DFT results

compound  space group  case  theory  calculated band gap E$_{g}$ [eV]  experimental value
cubic perovskite cesium cadmium fluoride  Pm-3m  -  HSE06@PBE  5.3  -
ilmenite-type zinc metatitanate  R-3  -1.2% equibiaxial strain in (11-20)  PBEsol  3.0  unstrained ZnTiO3 (R-3): band gap 3.1 eV
MgZnGeSiO$_{6}$  R3  -  PBE0@PBE  6.0  -
cubic barium tin oxide  -  -  HSEsol  2.4  band gap 3.1 eV (perovskite)
Ga$_{5}$AlP$_{6}$  P3m1  -  HSE06  2.2  -
spinel CdIn2O4  Fd-3m  -  GLLB-SC  2.6  -
Y$_{3}$AlP$_{4}$  Pm-3m  -  LDA  0.0  -
Cd$_{2}$SSe  R3m  -  MS2  1.0  -